Crystal, Space group, Method, Distance to the next valence band [eV]
Fr2PdTe2, Immm, r²SCAN+rVV10, 0.05
SnGe2Se3, P3m1, r²SCAN+rVV10, 0.53
Bi3AlSb2O11, Pc, r²SCAN, 0.00
CaBi4O9, P2/c, r²SCAN, 0.00
Cs2CeS3, Cmcm, r²SCAN+rVV10, 0.10
BaGaF5, C2/c, r²SCAN, 0.03
Hg2Ta2O7, Fd-3m, r²SCAN, 0.00
BaAgCuSe2, Cmme, r²SCAN+rVV10, 0.73
Cs2U2O7 (caesium diuranate), C2/m, r²SCAN, 0.38
C6H8BrN, Pnma, r²SCAN+rVV10, 0.00
CdZnO2, R3m, r²SCAN, 0.00
C16H12BF4FeNO2, P-1, r²SCAN+rVV10, 0.11
RbK2ScV2O8, P-3m1, r²SCAN, 0.00
Rb2NpTa3O12, R-3m, r²SCAN, 0.00
C12H10BiCl3N2, P-1, r²SCAN+rVV10, 0.01
AgCd3PS6, Cc, r²SCAN, 0.00
RbAlTe2, I4/mcm, r²SCAN+rVV10, 0.00
NaZr2V3O12, R-3c, r²SCAN, 0.00
SbCl4F, I-4, r²SCAN+rVV10, 0.00
Cs3PbHg2F9, P-3m1, r²SCAN, 1.56
KPaAs2, R-3m, r²SCAN+rVV10, 0.18
Cs3InI4, Cmmm, r²SCAN+rVV10, 0.80
CsK3ZnBi2, P63/mmc, r²SCAN+rVV10, 0.00
PbBr3, C2/m, r²SCAN+rVV10, 0.00
BaGa2As2O7, R32, r²SCAN, 0.02
LiCaAcSe3, P21/m, r²SCAN+rVV10, 0.18
beta-calcium pentafluoroaluminate, -, r²SCAN, 0.00
Fr3Rb2AuSb2, R-3m, r²SCAN+rVV10, 0.00
Nb2TeO8, C2/m, r²SCAN, 0.02
Na4PbCl6, Cmcm, r²SCAN, 0.00
Cs3Ge2BO7, C2/c, r²SCAN, 0.00
Cs2SrPa2O7, I4/mmm, r²SCAN, 0.07